{"formula": "lanthanum silver gold oxide La2AgAuO4", "sg": "P-1", "case": "+1% uniaxial strain along [010]", "xc": "PBEsol", "cell volume per atom [Å³ per atom]": 17.8}
{"formula": "ordered Cd0.75Hg0.25S", "sg": "R3m", "case": "+1% biaxial strain in the (11-20) plane", "xc": "AM05", "cell volume per atom [Å³ per atom]": 25.1}
{"formula": "Ta8Pb intermetallic", "sg": "I4/mmm", "xc": "PET-OMat-S (machine-learned potential)", "cell volume per atom [Å³ per atom]": 19.0}
{"formula": "Mg3Hg2S4Se", "sg": "I-4m2", "xc": "PET-OMat-S (machine-learned potential)", "GH [GPa]": 17.23, "E_VRH [GPa]": 46.43, "C11 [GPa]": 79.29, "C12 [GPa]": 31.22, "C13 [GPa]": 43.66, "C33 [GPa]": 60.23}
{"formula": "NbCo4Ag5 intermetallic", "sg": "P4/mmm", "xc": "PET-OMat-S (machine-learned potential)", "C44 [GPa]": 68.85, "isotropic Poisson ratio (VRH)": 0.368, "polycrystalline P-wave velocity [km s⁻¹]": 4.291, "isotropic aggregate VS [km s⁻¹]": 1.958, "Debye temperature (elastic) [K]": 265.5}
{"formula": "calcium titanium lead oxide CaTiPb2O6", "sg": "F-43m", "xc": "SevenNet-l3i5 (machine-learned potential)", "cell volume per atom [Å³ per atom]": 13.8}
{"formula": "manganese platinum phosphide MnPtP", "sg": "P4/nmm", "xc": "MACE-MPA-0 (machine-learned potential)", "remark": "without LO-TO splitting", "highest-frequency Γ mode without LO–TO splitting [1/cm]": 354}
{"formula": "Rb3IrH6", "sg": "Fm-3m", "case": "at 3 GPa", "xc": "HSEsol", "E_onset (α = 10 μm⁻¹) [eV]": 5.795, "optical reflectivity at a wavelength of 589 nm [%]": 9.259, "real refractive index (589 nm)": 1.875, "extinction coefficient k at 589 nm": 0.000, "real refractive index (193 nm)": 2.997, "extinction coefficient k at 193 nm": 1.144}